DFT results

DFT (PBEsol) gives orthorhombic intermetallic Y3Cu4Ga4 (Immm) a calculated band gap of 0.00 eV.